First-principles data

DFT (PBEsol) gives CsCl-type LiAg a DOS near EF (about ±0.2 eV) of 0.298 states/eV per atom, a ⟨vF⟩ of 10.11 10⁵ m/s, a GH of 14.06 GPa, a Young's modulus (Voigt–Reuss–Hill average) of 38.63 GPa, a single-crystal elastic constant C11 of 54.26 GPa and a single-crystal elastic constant C12 of 49.34 GPa. r²SCAN+D3(BJ) predicts that Sn2SSe3 in P-3m1 (+2% uniaxial strain along [1-100]) has a computed VBM–CBM gap of 0.7 eV. SevenNet-0 (machine-learned potential) predicts that Ca2TiSnO6 in P4/mmm has a GH of 89.89 GPa, a Young's modulus (Voigt–Reuss–Hill average) of 227.7 GPa, a single-crystal elastic constant C11 of 279.5 GPa, a single-crystal elastic constant C12 of 121.0 GPa, a single-crystal elastic constant C13 of 87.91 GPa and a single-crystal elastic constant C33 of 309.1 GPa. MACE-MPA-0 (machine-learned potential) predicts that Pb2TiTaO6 in P4/mmm (+1.6% uniaxial strain along [110]) has an average volume per atom of 13 A^3/atom. r2SCAN meta-GGA gives CoPt2Ni in Cmmm (remark: not the ground state) a net spin moment of 0.0 Bohr magnetons per atom. DFT (PBE) predicts that ZnTiIr2 in Fm-3m (-2.4% biaxial strain in the (111) plane, other dimensions held) has an E(ε) − E(0) of 30.37 meV per atom and an avg. in-plane stress (+ = tension) of -15.01 GPa. DFT (PBEsol) gives Y3ScAl2N6 in Pmmm a CBM effective mass of 0.20 m0. MACE-MPA-0 (machine-learned potential) predicts that PtPdSi2 in Cc (+2% biaxial strain in the (010) plane) has an average volume per atom of 15 A^3/atom. DFT (PBEsol) predicts that Ga3P2As in I-4m2 has a ΔHf of -0.4 eV atom⁻¹. GFN1-xTB (tight binding) predicts that SnSi5C6 in P3m1 (at 4.5 GPa) has a lowest q = 0 optical phonon frequency ν_opt (minus sign if imaginary) of 79.17 cm⁻¹. PET-OMAD-S (machine-learned potential) predicts that wurtzite InSb in P63mc (+1.5% uniaxial strain along [1-100]) has an E(ε) − E(0) of 1.269 meV per atom and an axial stress under uniaxial loading (tensile positive) of 0.773 GPa. GW (G0W0 from PBEsol) gives wurtzite SiGe (-1% uniaxial strain along [1-100]) a computed minimum direct energy gap of 0.951 eV. DFT (PBE) predicts that HfSiO4 in F-43m (-2.4% biaxial strain in the (001) plane, other dimensions held) has an E(ε) − E(0) of 20.65 meV per atom and an avg. in-plane stress (+ = tension) of -5.948 GPa. SCAN gives Fe in Fm-3m a DOS near EF (about ±0.2 eV) of 0.857 states/eV per atom, a ⟨vF⟩ of 4.120 10⁵ m/s and a near-EF spin polarization of -69.17 %. DFT (PBEsol) gives Zn8S5Se3 in P3m1 (+2% uniaxial strain along [1-100]) a mh* (harmonic average over directions) of 0.387 m0, an E(ε) − E(0) of 2.070 meV per atom and an axial stress under uniaxial loading (tensile positive) of 1.753 GPa. MACE-MPA-0 (machine-learned potential) predicts that ZrCrN2 in P-3m1 (remark: not the ground state) has a B0 of 189 GPa.